Calculations on ZrNiAsH (space group P-6m2) with r2SCAN meta-GGA yield an E_f of -0.77 eV atom⁻¹. Experiment gives ZnTi1.5O4 (alloy, spinel, Fd-3m) a density of 4.52 g/cm³ (X-ray density). Calculations on Zn₂Ti₃O₈ (space group P2₁/c) with r2SCAN meta-GGA yield a density of 3.89 g/cm3, a ΔE vs. competing phases of 114 meV atom⁻¹ and a cohesive energy per atom of 5.76 eV atom⁻¹. Calculations on TaFe₃ (space group P4/mmm) with r2SCAN meta-GGA yield a density of 11.07 g/cm3, a ΔE vs. competing phases of 59 meV atom⁻¹, a cohesive energy per atom of 5.49 eV atom⁻¹ and a density of states at the Fermi level of 0.54 per eV per atom. Calculations on Zn₄HfN₄ (space group Pnnm) with r2SCAN meta-GGA yield an E_f of -0.51 eV atom⁻¹. Calculations on Y₂IrO₅ (space group P-1) with r2SCAN meta-GGA (remark: the magnetic order is undecided) yield a net spin moment of 0.12 Bohr magnetons per atom. With DFT (PBEsol), we obtain for ErCrCoSi2 (space group P4/nmm) (remark: 4f moments left out) a net spin moment of 0.00 Bohr magnetons per atom. With r2SCAN meta-GGA, we obtain for GaGe₂Sb (space group R3m) a bulk modulus B of 59 GPa. Measurements on Tl2Ge2S5 (phase not stated) find a band gap of 2.6 eV. Calculations on Tl₂Ge₂S₅ (space group C2/c) with HSE06 hybrid DFT yield a calculated band gap Eg of 2.93 eV.